- 4-formula-unit perovskite SrTiO<sub>3</sub> cell containing 2 Nb in place of Ti and 1 vacant Sr site, minimum-energy configuration among those sampled, fully optimized, C2 symmetry, a ≤ b ≤ c in pseudocubic notation: r²SCAN+rVV10 (remark: not checked against measurements; the cell is polar, so this may be a frozen ferroelectric's response; omits the quantum motion that keeps real SrTiO3 non-polar; includes local shifts around the defects) ionic polarization calculated from formal charges 13.6 μC/cm²
- atomic H adsorbed on Ru(10-15) precovered with 1.8 PhEt per nm², 1.69 nm² cell, PhEt: ethylbenzene: RPBE//rev-vdW-DF2 (remark: the same calculation in rev-vdW-DF2 missed its lab check on clean surfaces; the clean surface's cell may differ in width) weakening of adsorption relative to the clean surface (positive if weaker) 0.12 eV
- β-silicon nitride, Ge–H complex (Ge<sub>Si</sub>–H<sub>i</sub>), lowest-energy configuration for each charge state: DD-r²SCAN (remark: not checked against measurements) minimum principal component of the elastic dipole tensor, charge state -1, Fermi level at the valence band maximum (positive for expansion) 2.2 eV, intermediate principal value of the elastic dipole tensor (positive = expansive) for charge state -1, Fermi level at the VBM 6.0 eV, largest elastic dipole eigenvalue at charge -1, Fermi energy at the valence-band maximum (positive if the lattice expands) 19.8 eV
- a-InGaO (In:Ga = 1:2), O atom (of a hydroxyl; neighbours In at 2.11 Å (which has 6 O), In at 2.24 Å (5 O); H at 0.976 Å; 0.98 Å from the defect) at interstitial H (charge -1; as a hydroxyl; nearest metals In at 2.6 Å, In at 2.7 Å, Ga at 2.9 Å, Ga at 3.0 Å and Ga at 3.2 Å): HSE06 ΔSCF on r²SCAN geometries (remark: a learned potential made the glass; metals trap two of the electrons, and in HSE06 such forms are almost never as stable as charge +1; includes a lasting rearrangement of the glass; without the cell's charged background, about 0.2 eV higher per unit of positive charge) XPS chemical shift ΔE<sub>b</sub> of the O 1s level relative to its mean in the defect-free film 0.40 eV
- AlCl3 adsorbed on W(110), with half a layer of O in threefold hollows (2×1), coverage 0.88 per nm², intact: r²SCAN+rVV10 (remark: at best metastable, as a reacted form is lower in r2SCAN+rVV10) shortest bond length between an Cl atom of the adsorbate and an W atom of the surface 2.71 Å, shortest bond length between an Al atom of the adsorbate and an O atom of the surface 1.80 Å, largest Δd(Al-Cl) on adsorption 0.229 Å
- osmium monosilicide (OsSi) [Pm-3m], Os-on-Si antisite defect (Os<sub>Si</sub>): PBEsol + defect scattering theory (remark: not checked against measurements; spin-orbit coupling would change it) specific residual resistivity (dilute limit) 36.7 μΩ cm per at.%
- a free-standing (11-20) film of 6 cation layers cut from wurtzite (P63mc) ZnO, bare: r²SCAN+rVV10 (remark: this method missed its lab check) interlayer relaxation between cation layers 1 and 2 relative to the bulk (numbered from the surface, averaged over both faces) -17.9 %, interlayer relaxation between cation layers 2 and 3 relative to the bulk (numbered from the surface, averaged over both faces) 5.4 %, interlayer relaxation between cation layers 3 and 4 relative to the bulk (numbered from the surface, averaged over both faces) -3.6 %
- amorphous In-Ga-Zn-O (In:Ga:Zn = 2:1:2), In atom (neighbours O at 2.12, 2.13, 2.16, 2.22, 2.24 and 2.35 Å; nearest metal Ga at 3.14 Å), quenched sample no. 2, free of defects: LAK ΔSCF on r²SCAN geometries (remark: not checked against measurements; a learned potential made the glass) XPS chemical shift ΔE<sub>b</sub> of the In 3d level relative to its mean in the defect-free film 0.11 eV
- pristine (100) surface of TiN, Mo(C6H6)2 adsorbed on a full inhibitor layer of acetylacetone (enol) (bound by Hacac → C5H7O2* + ½ H2; 3.4 per nm²), less one molecule per cell,, in-plane cell area 1.78 nm²: r²SCAN+rVV10 (remark: not checked against measurements; a structure isn't fully relaxed; its electronic state is in doubt) adsorption energy for molecular (undissociated) adsorption, negative if favorable -0.53 eV
- wz-CoO(0001) with 5.7 bridging OH nm⁻², as a model of the native oxide on cobalt, reaction O-H* + Hf(NEtMe)4 → O-Hf(NEtMe)3* + HNEtMe (Hf(NEtMe)4 = tetrakis(ethylmethylamido)hafnium), in-plane cell area 1.40 nm²: rev-vdW-DF2//r²SCAN+rVV10 (remark: r2SCAN+rVV10 missed its lab check on barriers; this method nearly closes the oxide's gap) transition-state level, with the zero of energy at the separated reactants -1.66 eV
- a free-standing (001) film of 6 cation layers cut from polar orthorhombic (Pca21) HfO2, polar axis c, 1×2 cell, with 2 × (OH⁻ added on the positive face and H⁺ added on the negative face), doped with 1 Al for Hf and 1 F for O per 52 Å² cell, dopants in the outermost cation layer at the polarization's negative face: PBEsol on r²SCAN+rVV10 geometries (remark: not checked against measurements; sensitive to the arrangement of H) change in vacuum-level offset upon doping (positive-polarization face minus negative-polarization face) -1.01 eV
- amorphous In-Ga-Zn-O (In:Ga:Zn = 2:1:3), In atom (neighbours O at 2.11, 2.18, 2.23, 2.23, 2.27 and 2.27 Å; nearest metal In at 3.15 Å; 4.1 Å from the defect) at an O vacancy (charge +1; the missing O was bonded to 2 In, 1 Ga and 1 Zn; nearest metals Ga at 1.8 Å, In at 2.3 Å, In at 2.4 Å, Zn at 2.5 Å and Ga at 3.2 Å): LAK on r²SCAN geometries (remark: a learned potential made the glass; it may ionize in a larger cell; this form is never the stable one in HSE06) s-projected atomic spin population (PAW sphere) 0.005 electrons, p-orbital spin population in the atom's PAW sphere 0.000 electrons, d contribution to the atomic spin moment inside the PAW sphere 0.000 electrons
- an isolated pair of neutral Ar and Cr atoms, lowest electronic state found, spin-unrestricted: scalar-relativistic r²SCAN excess of α over β electrons at an interatomic distance of 1.1 Å 4, excess of α over β electrons at an interatomic distance of 1.2 Å 4, excess of α over β electrons at an interatomic distance of 1.3 Å 4, excess of α over β electrons at an interatomic distance of 1.4 Å 4, excess of α over β electrons at an interatomic distance of 1.5 Å 4, excess of α over β electrons at an interatomic distance of 1.6 Å 4
- a-InZnO (In:Zn = 1:3), Zn atom (neighbours O at 1.94, 1.94, 2.00 and 2.14 Å; nearest metal Zn at 2.90 Å; 3.81 Å from the defect) at interstitial H (charge +1; as a hydroxyl; nearest metals Zn at 2.3 Å, Zn at 2.4 Å, Zn at 2.4 Å, Zn at 2.6 Å and Zn at 2.6 Å): r2SCAN (remark: not checked against measurements; a learned potential made the glass; without the cell's charged background, about 0.2 eV higher per unit of positive charge; with the core hole its sign may differ) initial-state Zn 1s core-level binding energy shift relative to the Zn average in the defect-free film 0.20 eV, Zn 1s BE shift (initial state only, same atom, defective minus pristine) 0.37 eV
- pair of neutral Li and Ir atoms in vacuum, lowest state found, referenced to the free atoms: scalar-relativistic Hartree-Fock (remark: not checked against measurements) V(r = 0.125 Å) 9564.2 eV, V(r = 0.15 Å) 6796.2 eV, V(r = 0.2 Å) 3748.1 eV, V(r = 0.25 Å) 2283.3 eV, V(r = 0.3 Å) 1497.0 eV, V(r = 0.35 Å) 1025.3 eV
- decomposition CH<sub>2</sub>NH<sub>2</sub>* → CH<sub>2</sub>NH* + H* over Si-terminated PtSi(011), indexed with b < a < c: RPBE//rev-vdW-DF2 activation barrier relative to the adsorbed reactant 1.02 eV
- B at the bcc Mo Σ19(116)[1-10] STGB, 1.63 solute atoms/nm²: RPBE (remark: the same calculation in r2SCAN missed its lab check) ΔE<sub>seg</sub> of the lowest-energy segregation site vs. the most stable bulk Mo site (negative = favourable) -3.10 eV
- pair of neutral K and Y atoms in vacuum, lowest state identified, spin-unrestricted SCF: scalar-relativistic ωB97M-V (remark: unlike r2SCAN's) excess of α over β electrons at an interatomic distance of 1.2 Å 2, excess of α over β electrons at an interatomic distance of 1.3 Å 2
- amorphous In-Ga-Zn oxide (In:Ga:Zn = 3:1:2), In atom (with a share of the trapped electrons; neighbours O at 2.15, 2.16, 2.23, 2.27 and 2.30 Å; nearest metal In at 2.96 Å; 4.3 Å from the defect) at interstitial H (charge -1; as a hydroxyl; nearest metals In at 2.7 Å, In at 2.8 Å, In at 2.8 Å, Ga at 2.9 Å and Zn at 3.3 Å): LAK on r²SCAN geometries (remark: such values missed their lab check, which had only other elements; a learned potential made the glass; it may ionize in a larger cell; metals trap two of the electrons, and in HSE06 such forms are almost never as stable as charge +1) ¹¹⁵In quadrupole coupling C_Q (eQV_zz/h) 177 MHz, asymmetry η<sub>Q</sub> of the quadrupole coupling tensor 0.20
- Pca2_1 ZrO<sub>2</sub> (010) slab in vacuum (6 cation layers), bulk P ∥ c, 2×1 cell, adsorbate-free: one-shot HSE06 on r²SCAN+rVV10 orbitals and geometries (remark: not checked against measurements; the k-mesh can miss a band edge) electron affinity (EA) based on the bulk conduction band edge, averaged over the top and bottom surfaces 3.42 eV
- perovskite SrTiO3 with 4 Ca for Sr in 8 formula units, one quasi-random cell, (110) film at -2% biaxial strain, space group Pm, pseudocubic axes a ≤ b: PBEsol (remark: the same calculation in r2SCAN+rVV10 missed its lab check; the perovskite cell's tilts and polarity may come from its cation order; for one orientation of the dopants; the cell is polar, so this may be a frozen ferroelectric's response; r2SCAN+rVV10 missed a lab check of how strain shifts anatase's soft mode; omits the quantum motion that keeps real SrTiO3 non-polar) soft-mode frequency (E ∥ a) 58 cm-1, soft TO mode frequency for E ∥ b 58 cm-1, soft-mode frequency (E ∥ c) 106 cm-1, proportion of the ionic dielectric response along a arising from the soft phonon 0.25, soft-mode fraction of the ionic dielectric tensor component ε<sub>ion</sub>,bb 0.13, fractional soft-mode contribution to ε<sub>ion</sub> along c 0.15
- rhombohedral molybdenum(IV) sulfide, Ti dopant on a Mo site (Ti<sub>Mo</sub>): DD-RSH-CAM (remark: less sure for a partly filled d or f shell; this method missed its lab check) (-/2-) level relative to the valence band maximum 0.62 eV, (-/2-) level's depth below the conduction band minimum 0.76 eV
- gaseous AsF2⁻, anion of: arsenic difluoride: ωB97M-V//ωB97X-D3(BJ) ground-state spin multiplicity (2S + 1) 1
- bare C54-TiSi2(001), reaction Hf(NMe2)4 → C8H23HfN4* + H* (by C-H scission; Hf(NMe2)4 = tetrakis(dimethylamido)hafnium) at a full inhibitor layer of butanethiol (bound by BuSH → C4H9S* + H*; 5.1 per nm²), less one molecule per cell,, 1.57 nm² cell: r²SCAN+rVV10 (remark: an unconfirmed saddle; the slab has a lower form) r‡(C–H) for the reacting atoms 2.01 Å, r‡(H–Si) for the reacting atoms 1.66 Å, r‡(C–Si) for the reacting atoms 3.37 Å
- α-cristobalite SiO2(101) with 4.9 single silanols per nm², reaction O-H* + NbCl5 → O-NbCl4* + HCl (first ligand exchange), 1.63 nm² cell: transition-state theory on HSE06-D3(BJ)//r²SCAN+rVV10 (remark: r2SCAN+rVV10 missed its lab check on barriers) log10 reaction rate (s⁻¹ per free site, from the gas, 1 Torr, 300 °C) 4.2, log10 reaction rate (s⁻¹ per free site, from the gas, 1 Torr, 400 °C) 3.6, log10 surface reaction rate constant (s⁻¹, from the adsorbed state, 100 °C) 5.3, log10 surface reaction rate constant (s⁻¹, from the adsorbed state, 200 °C) 6.8, log10 surface reaction rate constant (s⁻¹, from the adsorbed state, 300 °C) 7.8, log10 surface reaction rate constant (s⁻¹, from the adsorbed state, 400 °C) 8.5
- Sn-alloyed RP Sr<sub>3</sub>Ti<sub>2</sub>O<sub>7</sub> (2 Ti → Sn per 2 f.u.), minimum-energy configuration among those examined, no residual stress, sp. gr. P21/m: HSE06 on r²SCAN+rVV10 geometries (remark: not checked against measurements) calculated E<sub>gap</sub> 5.04 eV
- β-gallia, Li dopant on a Ga site (Li<sub>Ga</sub>), lowest-energy configuration for each charge state: HSE06 (remark: its two charges lie on unlike sites or axes; not checked against measurements) (-/2-) level relative to the valence band maximum 1.61 eV, pressure coefficient of the (-1/-2) transition level relative to the valence band maximum 12 meV/GPa, pressure coefficient of E<sub>C</sub> − ε(-1/-2) 34 meV/GPa
- S substituting for Si at the coincidence interface of tetragonal MoSi2(110) with β-Si3N4(0001), one solute atom per 0.53 nm², matched at 3:1 surface cells, rotated by 29.9°, Si3N4 strained by 3.1% and 2.8%: r2SCAN (remark: not checked against measurements; an idealized interface, with no sites tried inside the Si3N4; the fracture surfaces are metastable) free-surface segregation energy from a substitutional site in bulk MoSi<sub>2</sub> (negative if bound), solute on the MoSi<sub>2</sub> fracture surface -1.77 eV
- gas-phase ion-pair formation e⁻ + In(C5Me5) → In⁺ + C5Me5⁻ + e⁻: r²SCAN-D4//ωB97X-D3(BJ) (remark: not checked against measurements) thermochemical onset at 0 K 7.48 eV
- β′-AuZn: r2SCAN (remark: not checked against measurements; the lattice has imaginary phonons at 295 K in one or more functionals) (ħω_p)² 93.3 eV²
- amorphous In-Ga-Zn-O (In:Ga:Zn = 4:1:1), O atom (bonded to 2 In and 1 Ga; 3.27 Å from the defect) at an O vacancy holding one H (charge +1; as H on metal; the missing O was bonded to 3 In and 1 Ga; nearest metals In at 2.2 Å, In at 2.3 Å, Zn at 2.8 Å, In at 2.8 Å and Ga at 3.3 Å): HSE06 on r²SCAN geometries (remark: such values missed their lab check; a learned potential made the glass; the sign means little, as η is near 1) ¹⁷O C_Q 2.96 MHz
- Mo(HBr)(NH<sub>2</sub>) on Mo/N-terminated β-Mo<sub>2</sub>N(001): r²SCAN+rVV10//rev-vdW-DF2 (remark: the same calculation in rev-vdW-DF2 missed its lab check) formation energy ΔE<sub>f</sub> with respect to solid molybdenum and gaseous HBr, NH<sub>3</sub> and H<sub>2</sub> -0.15 eV